Simulation summary

harmonic transition-state theory on r²SCAN+rVV10//rev-vdW-DF2 run on cyclo[CH(SiH2)CHCHCHCH](ads) → cyclo[CH(SiH)CHCHCHCH](ads) + H(ads) on the mixed Ru/Si-terminated (110) surface of CsCl-structured RuSi (remark: the same calculation in rev-vdW-DF2 missed its lab check on barriers) finished: log10 of the forward rate constant in s⁻¹ (200 °C) = 8.3, log10 of the forward rate constant in s⁻¹ (300 °C) = 9.2, log10 of the forward rate constant in s⁻¹ (400 °C) = 9.9, log10 of the backward rate constant in s⁻¹ (300 °C, per site at unit coverages) = 10.2
r²SCAN run on amorphous InGaZnO4 quenched at 270 K/ps, O atom (bonded to 2 In, 1 Ga and 2 Zn; to 2 In, 1 Ga and 1 Zn without the defect; 3.22 Å from the defect) at interstitial H (charge -1; as H on metal; nearest metals Zn at 1.6 Å, Zn at 1.8 Å, In at 2.7 Å, Zn at 3.2 Å and Zn at 3.6 Å) (remark: such values missed their lab check; a learned potential made the glass; the structure isn't a minimum in HSE06; usually not the lowest form at this charge) finished: quadrupole coupling C_Q of ¹⁷O = 2.63 MHz, field-gradient asymmetry η = 0.40
LAK on r²SCAN geometries run on amorphous 1:1:2 indium-gallium-zinc oxide, Ga atom (bonded to 4 O; 2.89 Å from the defect) at interstitial H (charge -1; as a hydroxyl; nearest metals Zn at 2.5 Å, Zn at 2.6 Å, Ga at 2.9 Å, In at 3.4 Å and Ga at 3.5 Å) (remark: such values missed their lab check; a learned potential made the glass; metals trap two of the electrons, and in HSE06 such forms are almost never as stable as charge +1; the sign means little, as η is near 1) finished: quadrupole coupling C_Q of ⁷¹Ga = 16.5 MHz
optB88-vdW//rev-vdW-DF2 run on decomposition CH3CH* → CH2CH* + H* over Ni-terminated δ-Ni2Si(100), indexed with b < a < c (remark: the same calculation in rev-vdW-DF2 missed its lab check) finished: activation barrier from the adsorbed reactant = 0.43 eV
scalar-relativistic CCSD(T) run on isolated Mn⁰–Zn⁰ atom pair, unrestricted formalism, lowest electronic state obtained (remark: unlike r2SCAN's) finished: net number of unpaired spins (1.5 Å apart) = 5
rev-vdW-DF2//r²SCAN+rVV10 run on dimerized Si(100)-(2×1) with one terminal Si-H bond per dimer atom, etch step (*O)(*Si)(*SiH)SiF + HF(g) + H2O(g) → (*Si)(*SiH)SiF2···*OH + H2O(g) (HF adding across the Si-O back bond, with H2O as the proton's relay; O inserted in one of its back bonds), lateral cell size: 1.18 nm² (remark: r2SCAN+rVV10 missed its lab check on barriers) finished: activation barrier (from the adsorbed state) = 0.62 eV, transition-state energy (relative to the separated reactants) = -0.24 eV, reverse barrier (from the adsorbed products) = 0.15 eV
B2GP-PLYP-D3(BJ)//ωB97X-D3(BJ) run on gas-phase dissociative electron attachment e⁻ + SiMe3(OtBu) → SiMe2(OtBu)⁻ + CH3 (remark: not checked against measurements) finished: thermochemical threshold energy at 0 K = 2.98 eV
LDA run on tetragonal (P42/nmc) ZrO2:Tm with Tm at a cation-site fraction of 12.5% and compensating V_O at an O-site fraction of 3.12%, zero pressure, one Zr28Tm4O62 SQS (remark: not checked against measurements) finished: mean optical permittivity = 5.43
r²SCAN run on Ta at the Σ9 (221)[1-10] symmetric tilt boundary in face-centred cubic Cu, occupying Cu lattice sites, 1.3 solutes per nm² finished: shortest Ta-Cu distance = 2.46 Å, Bader charge of the Ta solute = 1.25 e, expansion normal to the boundary, relative to the clean one = 0.04 Å
r²SCAN run on near-interface O vacancy with both H and F added, for a-SiO2 on a-InGaZnO4, at a depth of 5.6 Å in amorphous SiO2 from interface 1 (remark: one site in one model; shallow levels aren't counted) finished: stable charge across the gap of amorphous InGaZnO4 = 2 e
ωB97X-D3(BJ) run on gaseous SnMe2(iPr), name: isopropyldimethyltin finished: shortest Sn-C distance (center to ligand) = 2.156 Å, longest Sn-C distance (center to ligand) = 2.177 Å, smallest C-Sn-C angle = 106 degrees, largest C-Sn-C angle = 108 degrees
rev-vdW-DF2 run on GaEt3 adsorbed on Ru(0001), with a quarter layer of O in hcp hollows (2×2), molecularly adsorbed at 0.99 per nm² (remark: at best metastable, as a reacted form is lower in r2SCAN+rVV10) finished: shortest bond from adsorbate Ga to surface O = 2.11 Å
PBE0-D3(BJ) run on gaseous ZrCl4 finished: dipole moment = 0.00 D, HOMO energy = -9.71 eV, theoretical HOMO-LUMO gap = 7.02 eV, zero-point energy = 13.0 kJ/mol, standard entropy at 298 K = 363 J/(mol K), harmonic wavenumber of the strongest infrared band = 427 cm-1
r²SCAN with HSE06 band edges run on corundum (alumina), vanadium-on-Al substitution, at the chemical-potential limit giving the lowest formation energy, Δμ(V) = -1.56 eV, Δμ(Al) = -3.16 eV (elemental references) (remark: not checked against measurements) finished: formation energy with Fermi level at valence band top (charge +2) = -4.43 eV, formation energy with Fermi level at valence band top (charge +1) = -2.51 eV, formation energy with Fermi level at valence band top (charge 0) = 0.55 eV, formation energy with Fermi level at valence band top (charge -1) = 5.76 eV, formation energy with Fermi level in mid gap = 0.55 eV
r²SCAN-D4//ωB97X-D3(BJ) run on gas-phase DEA pathway of Se(SiH3)Cl with SeCl⁻ as the ionic fragment and SiH3 as the neutral fragment (remark: not checked against measurements) finished: thermochemical threshold energy at 0 K = 0.51 eV
r²SCAN-D4/SMD//B3LYP-D4 run on the aqueous cleavage of the Si-C bond of SiF3-CH3 (a cluster model of a low-k organosilicate) by HF2⁻, 3 further explicit waters, etchant at 1 mol/L, associative path (remark: this method missed its lab check) finished: Gibbs energy of the reactant complex relative to the separated reactants (25 °C) = 24.8 kJ/mol, Gibbs energy of the first transition state relative to the separated reactants (Si-F forms, 25 °C) = 31.0 kJ/mol, Gibbs energy of the first intermediate relative to the separated reactants (adduct, 25 °C) = 4.9 kJ/mol, Gibbs energy of the second transition state relative to the separated reactants (Si-F forms and H transfer, 25 °C) = 26.5 kJ/mol, Gibbs energy of the second intermediate relative to the separated reactants (adduct, 25 °C) = 25.2 kJ/mol, Gibbs energy of the third transition state relative to the separated reactants (Si-C breaks and 2 H transfers, 25 °C) = 92.6 kJ/mol